DFT results

GdPdPb (P-62m, #189) / DFT-PBE / largest site-resolved magnetic moment 6.96 Bohr magnetons / magnetic polarization J 0.00 T / magnitude of the spin polarisation of the Fermi-level density of states 0.0 % / E(lowest non-FM order) − E(FM) -2 meV per magnetic atom
ThUHg6 (P-3m1, #164) / DFT-PBE / largest site-resolved magnetic moment 2.62 Bohr magnetons / magnetic polarization J 0.00 T / magnitude of the spin polarisation of the Fermi-level density of states 0.0 % / E(lowest non-FM order) − E(FM) -36 meV per magnetic atom
CsCoTe2 (P-1, #2) / r2SCAN+rVV10 / largest site-resolved magnetic moment 2.03 Bohr magnetons / magnetic polarization J 0.00 T / E(lowest non-FM order) − E(FM) -136 meV per magnetic atom
Cs5Cu4O9 (Immm, #71) / DFT-r2SCAN / largest site-resolved magnetic moment 0.89 Bohr magnetons / magnetic polarization J 0.00 T / E(lowest non-FM order) − E(FM) -56 meV per magnetic atom
VO2 (P21/c) / DFT-r2SCAN / largest site-resolved magnetic moment 1.04 Bohr magnetons / magnetic polarization J 0.40 T / magnitude of the spin polarisation of the Fermi-level density of states 100 % / E(lowest non-FM order) − E(FM) 18 meV per magnetic atom
Mn5H2F8 (Pbcn, #60) / r2SCAN+U / largest site-resolved magnetic moment 4.22 Bohr magnetons / magnetic polarization J 0.00 T / E(lowest non-FM order) − E(FM) -27 meV per magnetic atom
Fe2SbO6 (P42nm) / DFT-r2SCAN / largest site-resolved magnetic moment 3.83 Bohr magnetons / magnetic polarization J 0.00 T / E(lowest non-FM order) − E(FM) -32 meV per magnetic atom
LiFePt2 (I4/mmm, #139) / DFT-r2SCAN / largest site-resolved magnetic moment 3.48 Bohr magnetons / magnetic polarization J 0.90 T / magnitude of the spin polarisation of the Fermi-level density of states 31 % / E(lowest non-FM order) − E(FM) 105.1 meV per magnetic atom